DFT results

| compound | system | theory | remark | average QTAIM charge of the Si atoms directly bonded to it before the impulse [e] |
|---|---|---|---|---|
| Si(110), with one H on each top Si atom, then modified (added HCl: 4.8 per nm²) | recoil ejection of Cl from the surface, kick along the outward normal to the Cl atom, which has 1 Cl-Si bond to the surface and is outermost, 1.25 nm² cell at 0 K | r²SCAN | Bader's method divides the host's own bonds unreliably | 1.98 |